DFT results

[PBEsol] NiO (P4_2/mnm, tetragonal): ρ = 5.735 g/cc, average nearest-neighbor distance = 1.874 Å, a = 5.534 Å, lattice constant c = 2.825 Å, average distance from the Ni site to its 4 nearest neighbors = 1.895 Å [lab value: NiO (Fm-3m): density = 6.8 g/cm³ (theoretical density)]
[PBE] Ag3BS3 (R-3c, rhombohedral): ρ = 4.883 g/cc, average nearest-neighbor distance = 2.167 Å, a = 10.54 Å, lattice constant c = 18.25 Å, average S-site bond length (first coordination sphere) = 1.826 Å
[r2SCAN] YAlTaNbO8 (P2): ρ = 6.239 g/cc, average nearest-neighbor distance = 1.929 Å, a = 4.802 Å, b = 5.659 Å, lattice constant c = 5.072 Å, ∠(a, c) of the conventional cell = 91.16 degrees
[PBE+D3(BJ)] SSeSn (P-3m1, trigonal): ρ = 5.526 g/cc, average nearest-neighbor distance = 2.706 Å, a = 3.725 Å, lattice constant c = 11.49 Å, average distance from the Sn site to its 6 nearest neighbors = 2.732 Å [lab value: a = 3.716 Å (CdI2 type (C6))]